When OsGaP (space group Aea2) is calculated with r²SCAN, the bulk modulus K is 184 GPa.
We ran r²SCAN on YAlGe (space group Cmcm, #63) and found that its density is 5.15 g cm⁻³, its formation energy with respect to competing phases is -28 meV/atom, its cohesive energy E_c is 4.59 eV/atom and its density of states at the Fermi energy is 0.26 per eV per atom.
We ran strained cells' levels (r2SCAN, without spin-orbit coupling) on CsYHf2Te6 (space group Cmc21, #36) (temperature: 900, bands: hse06, carriers: holes, doping: 19) and found that its deformation potential constant for holes is 2.5 eV.
We ran r²SCAN on RuAsTe (space group P21/c, #14) and found that its net spin moment is 0.00 μB/atom.
We ran HSE on Cu3FeTa3O12 (space group R-3, #148) (temperature: 300) and found that its relative contribution of four-phonon processes to the scattering of heat-carrying modes at room temperature, from the Boltzmann transport equation with HSE06 is 6.9 % and its MFP below which phonons contribute 50% of κ_lat at room temperature (HSE06, BTE) is 27.5 nm.
When ZnSb3O8 (space group P-421m, #113) is calculated with r²SCAN, the density is 6.49 g cm⁻³, the formation energy with respect to competing phases is 85 meV/atom, the cohesive energy E_c is 4.15 eV/atom and the density of states at the Fermi energy is 0.12 per eV per atom.
We ran r²SCAN on Ti4Ag9C3 (space group R-3m) and found that its density is 8.29 g cm⁻³, its formation energy with respect to competing phases is 46 meV/atom, its cohesive energy E_c is 4.58 eV/atom and its density of states at the Fermi energy is 0.36 per eV per atom.
When AcMg2Bi2(01-12) (space group P-3m1, #164) is calculated with r2SCAN+rVV10, the γ_surf is 0.54 J/m².
When Pt8AsS15 (space group P2/m) (temperature: 300) is calculated with Boltzmann equation in r2SCAN, the isotropic average of the lattice thermal conductivity tensor at room temperature (Boltzmann transport, r2SCAN meta-GGA) is 47.26 W m-1 K-1, the mean phonon Γ/ω (r2SCAN, 300 K) is 0.3 % and the relative coherence contribution to the lattice thermal conductivity at room temperature (BTE, r2SCAN) is 0.45 %.
We ran r²SCAN on Ra2YBiO6 (space group Fm-3m, #225) and found that its density is 8.58 g cm⁻³, its formation energy with respect to competing phases is -120 meV/atom and its cohesive energy E_c is 5.25 eV/atom.
When KFeO2 (space group Pna21, #33) is calculated with r2SCAN+U, with HSE06's ε∞, the maximum longitudinal piezoelectric voltage coefficient is 138.3 mV m/N, the maximum electromechanical coupling coefficient k_t² is 1.9 %, the max. thickness-shear k² is 6.3 % and the largest ratio of the squared effective piezoelectric coefficient e31,f to the absolute permittivity is 4.5 GPa.
We ran Boltzmann equation in r2SCAN+rVV10 on K5InSe4 (space group P21/m, #11) and found that its mean relative phonon linewidth at room temperature (dispersion-corrected r2SCAN) is 10.0 %.